formula	system	theory	remark	result
amorphous Al2O3 with 7.2 OH per nm²	reaction Si3H8 → SiH(SiH3)2* + H*, 1.11 nm² cell	r2SCAN+rVV10	one patch of a glass that a learned potential made; the slab has a lower form	d_TS(Si–O) of the bond formed in the reaction 1.73 Å; d_TS(H–Al) of the bond formed in the reaction 1.71 Å; d_TS(Si–H) of the bond cleaved in the reaction 2.05 Å; lower bound on ν_imag of the transition state 67 cm⁻¹
Si(110) with a single hydrogen atom chemisorbed on each first-layer silicon atom	etch step (*Si)(*SiH)2Si(OH) + H2O(g) → (*Si)(*SiH)Si(OH)2 + *SiH2 (H2O breaking the Si-Si chain bond), A_cell = 1.25 nm²	r2SCAN+rVV10	-	Si-O distance at the transition state (a bond that the reaction forms) 1.91 Å; Si-H distance at the transition state (a bond that the reaction forms) 1.71 Å; scissile O–H bond length in the transition structure 1.38 Å; TS bond distance of the Si–Si bond cleaved in the reaction 2.71 Å; transition-state imaginary frequency ν‡ (lower limit) 1014 cm⁻¹
(OH + H)/Si₀.₅Ge₀.₅(100) (one Si–OH and one Ge–H per dimer, alternate sides of the row)	etch step (*Ge)(*GeH)(*Si)Si(OH) + H2O(g) → (*Ge)(*GeH)Si(OH)2 + *SiH (H2O breaking the Si-Si back bond), initial d(Si–O) = 1.66 Å, d(Si–Si) = 2.36 Å, d(Si–Ge) = 2.40 and 2.47 Å at the reacting Si, 2.36 Å bond cleaved, 1.22 nm² supercell	r2SCAN+rVV10	one random arrangement of the alloy	Si-O distance at the transition state (a bond that the reaction forms) 1.84 Å; Si-H distance at the transition state (a bond that the reaction forms) 2.13 Å; scissile O–H bond length in the transition structure 1.03 Å; TS bond distance of the Si–Si bond cleaved in the reaction 3.11 Å
α-cristobalite SiO₂(101) surface with 4.9 single silanols/nm²	etch step (*O)2(*S)SiF + H2O(g) → (*O)2SiF(OH) + *SH (H2O breaking the Si-S back bond; S in place of one of the site's O neighbours), A_cell = 1.63 nm²	r2SCAN+rVV10	-	Si-O distance at the transition state (a bond that the reaction forms) 1.76 Å; S-H distance at the transition state (a bond that the reaction forms) 1.54 Å; scissile O–H bond length in the transition structure 1.31 Å; scissile Si–S bond length in the transition structure 2.43 Å; transition-state imaginary frequency ν‡ (lower limit) 958 cm⁻¹
a-Si₃N₄ with 4.3 NH₂/nm² and 4.3 NH/nm²	etch step (*N)SiF3 + H2O(g) → *NH + SiF3(OH)(g) (H2O breaking the last Si-N back bond; once the site has reacted with 2 HF; the site also has a dative bond to *NH2), attack on the 1.73 Å bond of Si, initially 1.61, 1.61 and 1.63 Å from its three F neighbours and 1.73 and 2.15 Å from its two N neighbours, 1.16 nm² slab cell	r2SCAN+rVV10	one patch of a glass that a learned potential made; one site of one small amorphous model; the surface is metastable, as it has a lower form	Si-O distance at the transition state (a bond that the reaction forms) 1.88 Å; N-H distance at the transition state (a bond that the reaction forms) 1.38 Å; scissile O–H bond length in the transition structure 1.18 Å; Si-N distance at the transition state (a bond that the reaction breaks, shorter of two) 2.02 Å; Si-N distance at the transition state (a bond that the reaction breaks, longer of two) 2.03 Å; transition-state imaginary frequency ν‡ (lower limit) 980 cm⁻¹